{"formula": "K5Sr2Sb3", "sg": "I4/mmm", "xc": "GGA-PBEsol", "bulk modulus [GPa]": 17}
{"formula": "rhombohedral ordered Ge1.5Si1.5N4", "sg": "R3", "case": "Ga substituting for Si (GaSi), 1 in 6", "xc": "DFT-LDA", "remark": "doubtful: it includes the strain energy of another functional's geometry", "substitution energy [eV]": 2.94}
{"formula": "ZrTiSi2", "sg": "P21/m", "case": "(010) surface, 5.5 Å film", "xc": "GGA-PBE", "work function [eV]": 4.01}
{"formula": "W2Mo2S7Te", "sg": "P3m1", "case": "neutral Mo-on-W antisite (next to 6 S), 36-atom cell, from the pure elements", "xc": "rVV10", "formation energy [eV]": -0.24}